The reaction Si2H6(g) + Cl* → SiH3* + SiH3Cl(g) (exchange with a surface group; the two bonds swap partners) at a surface Si atom on Cl-terminated Si(001)-(2×1) (2.36 nm² simulation cell) was studied in transition-state theory on rev-vdW-DF2//r2SCAN+rVV10 (remark: not checked against measurements), where its log10 of the rate of crossing the barrier in s⁻¹ (from the gas at 1 Torr, per free site, 400 °C) equals -14.3, its log10 of the rate of crossing the barrier in s⁻¹ (from the gas at 1 Torr, per free site, 600 °C) equals -10.6, its log10 of the rate of crossing the barrier in s⁻¹ (from the gas at 1 Torr, per free site, 800 °C) equals -8.3, its log10 of the rate of crossing the barrier in s⁻¹ (from the gas at 1 Torr, per free site, 1000 °C) equals -6.6 and its log10 of the rate constant of crossing the barrier in s⁻¹ (from the adsorbed state, 400 °C) equals -6.0. The etch step (*O)SiF3 + HCl(g) → *OH + SiClF3(g) (HCl breaking the last Si-O back bond; once the site has reacted with 1 HF) on F-covered SiO2(0001) (α-quartz, 9.7 F/nm²) (lateral cell size: 1.44 nm²) was studied in transition-state theory on rev-vdW-DF2//r2SCAN+rVV10 (remark: r2SCAN+rVV10 missed its lab check on barriers; a higher saddle may lie on the way), where its log10 of the rate of crossing the barrier in s⁻¹ (from the gas at 1 Torr, per free site, 25 °C) equals -21.2, its log10 of the rate of crossing the barrier in s⁻¹ (from the gas at 1 Torr, per free site, 250 °C) equals -11.4, its log10 of the rate of crossing the barrier in s⁻¹ (from the gas at 1 Torr, per free site, 600 °C) equals -6.0, its log10 of the rate constant of crossing the barrier in s⁻¹ (from the adsorbed state, 25 °C) equals -14.8 and its log10 of the rate constant of crossing the barrier in s⁻¹ (from the adsorbed state, 250 °C) equals -4.1.